formula, symmetry, functional, result
Y4ZrP5, "I4/mmm, No. 139", DFT-r2SCAN, worst-axis ρ_0λ 49.1 ×10⁻¹⁶ Ω m²
Cs4NaAu3, "Pmm2, No. 25", DFT-r2SCAN, worst-axis ρ_0λ 248 ×10⁻¹⁶ Ω m²
La2NiPtP2, P-6m2, DFT-r2SCAN, worst-axis ρ_0λ 60.5 ×10⁻¹⁶ Ω m²
Zr2FeP, "P21/m, No. 11", DFT-r2SCAN, worst-axis ρ_0λ 48.7 ×10⁻¹⁶ Ω m²
Co5Pt, "P-62m, No. 189", DFT-r2SCAN, worst-axis ρ_0λ 8.93 ×10⁻¹⁶ Ω m²; current spin polarization 50 %
La3IrGa3Sn2, "P-62m, No. 189", DFT-r2SCAN, worst-axis ρ_0λ 40.4 ×10⁻¹⁶ Ω m²
La2Pt3Zn6, "P-62m, No. 189", DFT-r2SCAN, worst-axis ρ_0λ 24.9 ×10⁻¹⁶ Ω m²
Cu2MgAlSe4, "I-42m, No. 121", DFT-r2SCAN, worst-axis ρ_0λ 44.1 ×10⁻¹⁶ Ω m²; current spin polarization -40 %